Computed values

Crystal; Case; Theory; Remark; Closest Si-Cu separation at the solute atom [Å]; Closest Si-Ti separation at the solute atom [Å]; Bader charge of the Si solute [e]; Voronoi cell volume of the Si solute [Å³]
Si at the Cu(001)/TiN(001) coincidence interface; most stable site, one solute atom per 0.83 nm², matched at 13:9 surface cells, rotated by 33.7°, TiN strained by 1.5% and 1.5%; r²SCAN; an idealized interface, with no sites tried inside the TiN; 2.28; 2.72; -0.08; 11.4